DFT results

Within PBEsol+D3, a neutral As<sub>P</sub> center in CdSiAsP in I2<sub>1</sub>2<sub>1</sub>2<sub>1</sub> (relative to the pure elements, supercell of 32 atoms) (remark: doubtful: it includes the strain energy of another functional's geometry) is found to have a ΔE<sub>f</sub> of 0.18 eV.
Within r2SCAN+SOC, a (010) slab of WRb<sub>2</sub>F<sub>4</sub>Cl<sub>2</sub> in C2/m (9.2-Å-thick slab) is found to have a calculated smallest valence-to-conduction band gap at the same k-point of 0.173 eV.
Within BEEF-vdW, a neutral Cu<sub>Sb</sub> center (site 1 of 2) in CuPd<sub>12</sub>Sb<sub>3</sub> in P4/mmm (supercell size: 32 atoms) is found to have an electronic DOS in a window of about ±0.4 eV centered on the Fermi energy of 0.749 states/eV per atom.
InPd<sub>2</sub>Sr in Pmmn was studied in DFT-PBEsol, where its cell volume per atom equals 23.2 Å³/atom.
AlGa<sub>3</sub>As<sub>2</sub>Sb<sub>2</sub> in C2 was studied in DFT (LDA), where its calculated occupied-unoccupied gap equals 0.000 eV.
Within HSE03, an O<sub>N</sub> center in Al<sub>4</sub>NPAs<sub>2</sub> in Pmm2 (substituted fraction x = 1/4) is found to have an electronic DOS in a window of about ±0.4 eV centered on the Fermi energy of 0.079 states/eV per atom.
Within OFR2, CuPt<sub>2</sub>Mo in P4/mmm is found to have an electronic DOS in a window of about ±0.4 eV centered on the Fermi energy of 0.607 states/eV per atom.
The (11-20) surface of Ag2Cu4Al in R3m (5.5 Å film) was studied in DFT-PBEsol, where its surface energy σ equals 1.36 J/m2.
A (100) slab of MgRa<sub>2</sub>F<sub>6</sub> in I4/mmm (4.1-Å-thick slab) was studied in PET-MAD-S 1.6 (machine-learned potential), where its surface energy σ equals 0.54 J/m2.
The (010) surface of K2AgVS4 in Fddd (16.1 Å film) was studied in HISS, where its EA equals 3.57 eV.
Within DFT-PBEsol, a Pd<sub>Fe</sub> center (next to 2 Fe and 6 Si) in Fe<sub>2</sub>Si in P-3m1 (substituted fraction x = 1/24) is found to have an electronic DOS in a window of about ±0.4 eV centered on the Fermi energy of 0.650 states/eV per atom, a spin polarization ratio near the Fermi energy of 20.88 %, a total spin magnetic moment of the cell of 26.04 μB and a maximum local spin moment of 2.617 μB.
Within r2SCAN+SOC, a (010) slab of Ir<sub>2</sub>Ca<sub>3</sub>Ge<sub>4</sub> in C2/m (6.4-Å-thick slab) is found to have a valence band maximum below the vacuum level of 3.91 eV.
A (100) slab of SnAg<sub>2</sub>BeSe<sub>4</sub> in I-4 (5.9-Å-thick slab) was studied in r2SCAN+rVV10 (remark: doubtful: it includes the strain energy of another functional's geometry), where its surface energy σ equals 0.70 J/m2.
Sn<sub>8</sub>AgAu<sub>6</sub> in R-3 was studied in DFT-r2SCAN, where its a equals 8.071 Å, its c-axis length equals 19.18 Å, its ρ<sub>calc</sub> equals 10.31 g cm⁻³, its average nearest-neighbor distance equals 2.802 Å and its shortest interatomic distance equals 2.743 Å.
Within DFT-r2SCAN, vanadium on the Ti site (site 1 of 3) in Mo<sub>2</sub>Ti<sub>5</sub>C<sub>7</sub> in R-3m (6.67% V-doped) is found to have an a of 3.053 Å, a c-axis length of 52.66 Å, an average of the 6 shortest interatomic distances from the doping site of 2.128 Å and an atomic volume change ΔΩ/Ω<sub>0</sub> of -0.559 %.
Within PBEsol+DMFT, Ti<sub>2</sub>LaBaO<sub>6</sub> in P4/mmm is found to have a maximum PM-phase persistent d-shell moment of 0.190 μB and a largest instantaneous d-shell magnetic moment of 1.257 μB.
A neutral V<sub>In</sub> center (site 3 of 4) in Al<sub>3</sub>In<sub>4</sub>As<sub>4</sub>Sb<sub>3</sub> in Imm2 (relative to the pure elements, supercell of 28 atoms) was studied in DFT-r2SCAN (remark: doubtful), where its ΔE<sub>f</sub> equals 3.83 eV.
RuTiScLaO<sub>6</sub> in R3 was studied in DFT-r2SCAN, where its cell volume per atom equals 12.3 Å³/atom.
La3Au2Si4 in C2/m was studied in WC, where its electronic DOS in a window of about ±0.2 eV centered on the Fermi energy equals 0.514 states/eV per atom.
HfRhCuZn in F-43m was studied in SOGGA, where its electronic DOS in a window of about ±0.2 eV centered on the Fermi energy equals 0.652 states/eV per atom and its mean Fermi velocity ⟨v<sub>F</sub>⟩ equals 4.632 10⁵ m/s.
Within DFT-r2SCAN, TaHfN<sub>2</sub> in P-3m1 is found to have a heat of formation of -1.22 eV atom⁻¹.
Within r2SCAN+D3(BJ)+SOC, a neutral V<sub>Sb</sub> center (next to 2 Al and 2 Ga) in AlGa<sub>2</sub>Sb<sub>3</sub> in Cm (relative to the pure elements, supercell of 36 atoms) (remark: doubtful: it includes the strain energy of another functional's geometry) is found to have a ΔE<sub>f</sub> of 3.56 eV.
A neutral Hf<sub>Au</sub> center in Al<sub>3</sub>Au<sub>2</sub>RhZrHf<sub>2</sub> in Amm2 (relative to the pure elements, supercell of 36 atoms) was studied in DFT-r2SCAN, where its ΔE<sub>f</sub> equals 3.57 eV.
Within DFT-HSE06, the (11-20) surface of Ba2SeTe in R-3m (9.5 Å film) is found to have a valence band maximum below the vacuum level of 4.48 eV.
Within DFT-r2SCAN, a neutral Sn interstitial in Sr2PdNi3Sn4 in P-4m2 (30-atom cell, from the pure elements) (remark: doubtful) is found to have a ΔE<sub>f</sub> of 1.78 eV.
Pd substituting for Pt in Ru2PtCuAl2 in P4/mmm (1 in 4) was studied in DFT-r2SCAN, where its electronic DOS in a window of about ±0.4 eV centered on the Fermi energy equals 0.786 states/eV per atom.
A (100) slab of NiCu<sub>2</sub>O<sub>3</sub> in Pmmn (5.9-Å-thick slab) was studied in DFT-r2SCAN (remark: not the ground state), where its average nearest-neighbor distance equals 1.886 Å, its film thickness measured between the outermost atomic centers equals 4.032 Å and its shortest interatomic distance equals 1.852 Å.
Within HISS, an ultrathin sheet of Sn<sub>3</sub>HfS<sub>5</sub>Se<sub>3</sub> in Pm (1 monolayer) is found to have a calculated smallest valence-to-conduction band gap at the same k-point of 1.955 eV and a hole conductivity effective mass (directional harmonic mean) of 0.308 m_e.
Within DFT-r2SCAN, Sr2LuNbO6 in P21/c is found to have a cell volume per atom of 13.8 Å³/atom.
Within DFT-PBEsol, a neutral N<sub>i</sub> center in BiGaZn in F-43m (relative to the pure elements, supercell of 24 atoms) (remark: doubtful) is found to have a ΔE<sub>f</sub> of 1.28 eV.
SnGaFeZr<sub>6</sub> in P-6 was studied in GAM, where its heat of formation equals -0.32 eV atom⁻¹.
A neutral Ti<sub>i</sub> center in TiIn<sub>2</sub>O<sub>5</sub> in Cmcm (relative to the pure elements, supercell of 32 atoms) was studied in DFT (LDA) (remark: doubtful: it includes the strain energy of another functional's geometry), where its ΔE<sub>f</sub> equals -0.83 eV.